DFT results

At the ωB97X-D3(BJ) level, gaseous Se(SiH3)⁻ (singlet, anion of: (silyl)selenium) shows a ZPE of 0.677 eV, a harmonic wavenumber of the lowest-frequency vibration of 466 cm⁻¹ and a harmonic wavenumber of the highest-frequency mode of 2117 cm⁻¹.
According to ωB97X-D3(BJ), gaseous VEtCl3⁻ (triplet, anion of: trichloro(ethyl)vanadium) has a ZPE of 1.837 eV.
At the ωB97X-D3(BJ) level, gaseous RuCpEt(CO)2 (name: dicarbonyl(cyclopentadienyl)(ethyl)ruthenium) shows a ZPE of 4.609 eV.
At the ωB97X-D3(BJ) level, gaseous Te(OH)⁻ (singlet, anion of: hydroxotellurium) shows a ZPE of 0.333 eV.
At the ωB97X-D3(BJ) level, gaseous ZnCl2(NMe3) (name: dichloro(trimethylamine)zinc) shows a ZPE of 3.442 eV.
At the ωB97X-D3(BJ) level, gaseous Te(SiH3)Cl⁻ (doublet, anion of: chloro(silyl)tellurium) shows a ZPE of 0.711 eV, a harmonic wavenumber of the lowest-frequency vibration of 73 cm⁻¹ and a harmonic wavenumber of the highest-frequency mode of 2231 cm⁻¹.
According to ωB97X-D3(BJ), gaseous IrO2Br (name: bromodioxoiridium) has a ZPE of 0.192 eV.
According to ωB97X-D3(BJ), gaseous GaH2Me⁻ (doublet, anion of: dihydrido(methyl)gallium) has a ZPE of 1.266 eV, a harmonic wavenumber of the lowest-frequency vibration of 145 cm⁻¹ and a harmonic wavenumber of the highest-frequency mode of 3104 cm⁻¹.